transition-state theory on r2SCAN+rVV10 gives the reaction MoOF4 → MoOF3* + F* at a full inhibitor layer of (dimethylamino)trimethylsilane (bound by SiMe3(NMe2) + H* → SiC3H9* + C2H7N; 2.7 per nm²) on amorphous Al2O3 with 7.2 OH/nm² (1.11 nm² supercell, gas pressure 10 Pa) (remark: not checked against measurements; from a constrained structure, not a true saddle; one patch of a glass that a learned potential made; the product can fall back, so it assumes a further step that takes 1 s; the slab has a lower form; with estimated vibrations) a log10 of the net rate per site in s⁻¹ at 250 °C, ignoring competing reactions of -11.6, a log10 of the net rate per site in s⁻¹ at 400 °C, ignoring competing reactions of -12.2 and a log10 of the net rate per site in s⁻¹ at 550 °C, ignoring competing reactions of -12.5.

transition-state theory on rev-vdW-DF2//r2SCAN+rVV10 predicts that the reaction O-H* + Ir(acac)3 → O-Ir(acac)2* + Hacac (Ir(acac)3 = tris(acetylacetonato)iridium) at a full inhibitor layer of (dimethylamino)trimethylsilane (bound by SiMe3(NMe2) + H* → SiC3H9* + C2H7N; 2.8 per nm²) on amorphous SiO2 with 4.1 OH/nm² (1.45 nm² supercell, gas pressure 10 Pa) (remark: not checked against measurements; crowded by its periodic images; from a constrained structure, not a true saddle; one patch of a glass that a learned potential made; the final products' energy is unknown; the slab has a lower form; with estimated vibrations) has a log10 of the net rate per site in s⁻¹ at 150 °C, ignoring competing reactions of -55.8, a log10 of the net rate per site in s⁻¹ at 250 °C, ignoring competing reactions of -46.0 and a log10 of the net rate per site in s⁻¹ at 350 °C, ignoring competing reactions of -39.3.

transition-state theory on r2SCAN+rVV10 predicts that the reaction N-H* + HfI4 → N-HfI3* + HI on β-Si3N4(0001) with 6.0 OH and 6.0 NH per nm² (1.50 nm² cell, gas at 10 Pa) (remark: this method missed its lab check on sticking probabilities; includes a surface proton's move; other bonds change too; the saddle may be that of another motion; the slab has a lower form; with estimated vibrations) has a log10 of the net rate per site in s⁻¹ at 150 °C, ignoring competing reactions of -14.4, a log10 of the net rate per site in s⁻¹ at 250 °C, ignoring competing reactions of -9.6, a log10 of the net rate per site in s⁻¹ at 350 °C, ignoring competing reactions of -8.1 and a log10 of the net rate per site in s⁻¹ at 450 °C, ignoring competing reactions of -7.1.

transition-state theory on HSE06-D3(BJ)//r2SCAN+rVV10 predicts that the reaction O-H* + HfCp2Cl2 → O-Hf(C5H5)Cl2* + CpH (HfCp2Cl2 = dichlorobis(cyclopentadienyl)hafnium) at a full inhibitor layer of aniline (bound by aniline + OH* → C6H6N* + H2O; 4.2 per nm²) on amorphous HfO2 with 6.7 OH per nm² (1.19 nm² cell, gas at 10 Pa) (remark: not checked against measurements; from a constrained structure, not a true saddle; one patch of a glass that a learned potential made; the final products' energy is unknown; with estimated vibrations) has a log10 of the net rate per site in s⁻¹ at 150 °C, ignoring competing reactions of -63.6, a log10 of the net rate per site in s⁻¹ at 250 °C, ignoring competing reactions of -51.9 and a log10 of the net rate per site in s⁻¹ at 350 °C, ignoring competing reactions of -43.9.

transition-state theory on optB88-vdW//r2SCAN+rVV10 predicts that the reaction Ru(EtCp)2 → C14H17Ru* + H* (by C-H scission; Ru(EtCp)2 = bis(ethylcyclopentadienyl)ruthenium) at a full inhibitor layer of pyridine (bound by pyridine → C5H4N* + ½ H2; 4.7 per nm²) on bare W(110) (1.48 nm² cell, gas at 10 Pa) (remark: not checked against measurements; assumes that the H is carried off; the inhibitors move aside, over an unknown barrier; with estimated vibrations) has a log10 of the net rate per site in s⁻¹ at 150 °C, ignoring competing reactions of -15.0, a log10 of the net rate per site in s⁻¹ at 250 °C, ignoring competing reactions of -12.5 and a log10 of the net rate per site in s⁻¹ at 350 °C, ignoring competing reactions of -10.8.

transition-state theory on optB88-vdW//r2SCAN+rVV10 predicts that the reaction MoO2Cl2 → MoO2Cl* + Cl* at a full inhibitor layer of methanesulfonic acid (bound by MeSO3H → CH3SO3* + ½ H2; 5.9 per nm²) on bare Mo(110) surface (1.54 nm² supercell, gas pressure 10 Pa) (remark: not checked against measurements; from a constrained structure, not a true saddle; includes a rearrangement of the surface; the inhibitors move aside, over an unknown barrier; the product can fall back, so it assumes a further step that takes 1 s; the top may be a constrained point on the way into the layer; with estimated vibrations) has a log10 of the net rate per site in s⁻¹ at 250 °C, ignoring competing reactions of -16.1, a log10 of the net rate per site in s⁻¹ at 400 °C, ignoring competing reactions of -15.7 and a log10 of the net rate per site in s⁻¹ at 550 °C, ignoring competing reactions of -15.4.

transition-state theory on r2SCAN+rVV10 gives the reaction [C2H6N]* + RuCp2 → C5H5* + [C2H6N]Ru(C5H5) (RuCp2 = bis(cyclopentadienyl)ruthenium) at a full inhibitor layer of bis(dimethylamino)dimethylsilane (bound by SiMe2(NMe2)2 → SiC4H12N* + C2H6N*; 1.1 per nm²), less one molecule per cell, on bare TiN(100) (1.78 nm² cell, gas at 10 Pa) (remark: not checked against measurements; from a constrained structure, not a true saddle; the final products' energy is unknown; with estimated vibrations) a log10 of the net rate per site in s⁻¹ at 150 °C, ignoring competing reactions of -40.3, a log10 of the net rate per site in s⁻¹ at 250 °C, ignoring competing reactions of -32.6 and a log10 of the net rate per site in s⁻¹ at 350 °C, ignoring competing reactions of -27.3.

transition-state theory on optB88-vdW//r2SCAN+rVV10 gives the reaction BuCN → C5H8N* + H* (by C-H scission; BuCN = pentanenitrile) on bare Ru(0001) surface (1.01 nm² supercell, gas pressure 10 Pa) (remark: r2SCAN+rVV10 missed its lab check on sticking probabilities; assumes that the H is carried off) a log10 of the net rate per site in s⁻¹ at 150 °C, ignoring competing reactions of 4.0, a log10 of the net rate per site in s⁻¹ at 250 °C, ignoring competing reactions of 4.4, a log10 of the net rate per site in s⁻¹ at 350 °C, ignoring competing reactions of 4.4 and a log10 of the net rate per site in s⁻¹ at 450 °C, ignoring competing reactions of 4.3.

transition-state theory on ωB97M-V//r2SCAN+rVV10 predicts that the reaction O-H* + MoOCl4 → O-MoOCl3* + HCl on hydroxylated m-ZrO2(-111) with 4.5 bridging OH/nm² (1.33 nm² supercell, gas pressure 10 Pa) (remark: r2SCAN+rVV10 missed its lab check on sticking probabilities; a lower path may exist; includes a rearrangement of the surface; the adsorbed product is no minimum) has a log10 of the net rate per site in s⁻¹ at 150 °C, ignoring competing reactions of 4.2, a log10 of the net rate per site in s⁻¹ at 250 °C, ignoring competing reactions of 4.2, a log10 of the net rate per site in s⁻¹ at 350 °C, ignoring competing reactions of 4.1 and a log10 of the net rate per site in s⁻¹ at 450 °C, ignoring competing reactions of 4.1.

transition-state theory on rev-vdW-DF2//r2SCAN+rVV10 gives the reaction Hf(OtBu)4 → Hf(OtBu)3* + OtBu* (Hf(OtBu)4 = tetrakis(tert-butoxo)hafnium) on a-WO3 with 4.1 OH/nm² (W native oxide model) (1.46 nm² supercell, gas pressure 10 Pa) (remark: this method missed its lab check on sticking probabilities; a higher saddle may lie on the way; one patch of a glass that a learned potential made; the product can fall back, so it assumes a further step that takes 1 s; with estimated vibrations) a log10 of the net rate per site in s⁻¹ at 150 °C, ignoring competing reactions of -3.5, a log10 of the net rate per site in s⁻¹ at 250 °C, ignoring competing reactions of -6.4, a log10 of the net rate per site in s⁻¹ at 350 °C, ignoring competing reactions of -8.4 and a log10 of the net rate per site in s⁻¹ at 450 °C, ignoring competing reactions of -9.8.

transition-state theory on HSE06-D3(BJ)//r2SCAN+rVV10 gives the reaction O-H* + MoOCl4 → O-MoOCl3* + HCl on amorphous TiO2 with 4.1 OH/nm² (1.46 nm² supercell, gas pressure 10 Pa) (remark: r2SCAN+rVV10 missed its lab check on sticking probabilities; a lower path may exist; one patch of a glass that a learned potential made; with estimated vibrations) a log10 of the net rate per site in s⁻¹ at 150 °C, ignoring competing reactions of 4.2, a log10 of the net rate per site in s⁻¹ at 250 °C, ignoring competing reactions of 4.1, a log10 of the net rate per site in s⁻¹ at 350 °C, ignoring competing reactions of 4.0 and a log10 of the net rate per site in s⁻¹ at 450 °C, ignoring competing reactions of 3.7.

transition-state theory on r2SCAN+rVV10 gives the reaction AlMe3 → AlMe2* + Me* (AlMe3 = trimethylaluminium) on bare Cu(111) surface (0.88 nm² supercell, gas pressure 10 Pa) (remark: this method missed its lab check on sticking probabilities; a lower path may exist; the product can fall back, so it assumes a further step that takes 1 s) a log10 of the net rate per site in s⁻¹ at 150 °C, ignoring competing reactions of 0.2, a log10 of the net rate per site in s⁻¹ at 250 °C, ignoring competing reactions of -2.2, a log10 of the net rate per site in s⁻¹ at 350 °C, ignoring competing reactions of -3.8 and a log10 of the net rate per site in s⁻¹ at 450 °C, ignoring competing reactions of -5.0.